chalcopyrite silver indium sulfide, In vacancy, Δμ at the growth limit of lowest defect ΔH_f by r²SCAN with HSE06 band edges (remark: further charges may be stable) => E_f(q = +3, E_F = E_VBM) 1.97 eV, E_f(q = +2, E_F = E_VBM) 1.81 eV, E_f(q = +1, E_F = E_VBM) 2.03 eV, E_f(q = 0, E_F = E_VBM) 2.46 eV, E_f(q = -1, E_F = E_VBM) 3.21 eV, E_f(q = -2, E_F = E_VBM) 4.44 eV
cubic indium nitride (InN) (F4̄3m, cubic), (1 0 0) slab, a half-occupied layer of In termination above N by r2SCAN meta-GGA => isotropic part of the surface stress tensor (positive for tension) -0.7 N/m